DFT results

crystal  symmetry  system  functional  result
GeLaSc  I4/mmm, tetragonal  without spin polarization  r²SCAN  B_0 63 GPa
MgMn₂O₆Sn  R3, rhombohedral  -  r2SCAN+U  ρ 5.35 g/cm³; signed distance to the hull of all other phases (positive above) 53 meV/atom